First-principles data

Calculations on the Hf_Zr× defect in HfZrTiN₃ (hafnium zirconium titanium nitride) (space group P2/m, no. 10) (24 atoms per supercell, pure elements as reference) with PET-OMat-S (machine-learned potential) yield an E_f of -0.1 eV.
With DFT (PBEsol), we obtain for the v_N× defect in Mn₆N (manganese nitride) (space group C2/m, no. 12) (supercell size: 28 atoms, chemical potential limit: Mn-rich) (remark: doubtful: the cells may be in different spin or electronic states, so their differences needn't come from the stated change) an E_f of -0.3 eV.
Calculations on the v_Ag× defect (14-fold site) in intermetallic SrAg₈Ga₄ (space group C2/m, no. 12) (26 atoms per supercell, pure elements as reference) with MS1 (remark: doubtful: it includes the strain energy of another functional's geometry) yield an E_f of 0.6 eV.
Calculations on the v_Pt× defect (site 3 of 7) in Pt₇PdGe₂Si₆ (space group Pm, no. 6) (32 atoms per supercell, pure elements as reference) with r2SCAN meta-GGA yield an E_f of 1.4 eV.
Calculations on the Oᵢ× defect in intermetallic Sc₂ZrGa₉ (space group P4/mmm, no. 123) (24 atoms per supercell, pure elements as reference) with DFT (PBEsol) yield an E_f of -1.8 eV.
With vdW-DF-C09, we obtain for the v_W× defect (6-fold site) in Nb₂WAlC₂ (niobium tungsten aluminum carbide) (space group P3m1, no. 156) (48 atoms per supercell, pure elements as reference) (remark: doubtful: it includes the strain energy of another functional's geometry) an E_f of 2.1 eV.
Calculations on the v_Zn× defect (4-fold site) in intermetallic Sr₂Ag₄Zn₃In (space group P4̄m2, no. 115) (30 atoms per supercell, pure elements as reference) with OFR2 (remark: doubtful: it includes the strain energy of another functional's geometry) yield an E_f of 0.8 eV.
Calculations on a neutral Hf vacancy (site 3 of 3) in Hf5C3Sn2 (space group C2/m) (30-atom cell, from the pure elements) with r2SCAN meta-GGA yield an E_f of 4.5 eV.
With DFT (PBEsol), we obtain for the v_Rb× defect in RbKAuSb (rubidium potassium gold antimonide) (space group P2₁/m, no. 11) (32 atoms per supercell, pure elements as reference) an E_f of 1.4 eV.
Calculations on the v_S× defect (site 1 of 5) in TiPt₄S₁₀ (titanium platinum sulfide) (space group P3̄m1, no. 164) (45 atoms per supercell, pure elements as reference) with r2SCAN+D3(BJ) yield an E_f of 2.4 eV.
With optB88-vdW, we obtain for the Taᵢ× defect in Ta₄SnC₂As (space group P6̄m2, no. 187) (32 atoms per supercell, pure elements as reference) (remark: doubtful: it includes the strain energy of another functional's geometry) an E_f of 6.0 eV.
Calculations on the v_Sb× defect (5-fold site) in BaAgCuSb₂ (barium silver copper antimonide) (space group P4/nmm, no. 129) (30 atoms per supercell, pure elements as reference) with r2SCAN meta-GGA yield an E_f of 2.3 eV.
Calculations on the Sn_Zr× defect (4-fold site) in intermetallic Zr₆AuSn₂ (space group P31m, no. 157) (27 atoms per supercell, pure elements as reference) with DFT-LDA (remark: doubtful: it includes the strain energy of another functional's geometry) yield an E_f of 0.0 eV.
Calculations on a neutral Te-on-Hg antisite (site 2 of 4) in Hg6SeTe5 (space group P2) (24-atom cell, from the pure elements) with MACE-MPA-0+D3(BJ) (machine-learned potential) yield an E_f of 0.5 eV.
Calculations on a neutral Ti vacancy in Sc3Ti2TaN6 (space group C2/m) (36-atom cell, from the pure elements) with DFT (PBEsol) yield an E_f of 4.1 eV.
With DFT (PBEsol), we obtain for the v_Te× defect (4-fold site) in Sc₄SbTe₄ (space group C2/m, no. 12) (27 atoms per supercell, pure elements as reference) an E_f of 3.3 eV.